Calculated properties

clean Cu(111), full inhibitor layer of benzoic acid (bound by PhCOOH → C7H5O2* + ½ H2), surface cell area 1.48 nm², 5.4 molecules nm⁻² by r2SCAN+rVV10 -> mean O–Cu bond distance between adsorbate and surface 2.06 Å, mean Q_Bader of a molecule's largest adsorbed fragment -0.67 e, change in surface dipole moment per simulation cell from the uninhibited surface (positive when its positive end faces outward) 1.47 e Å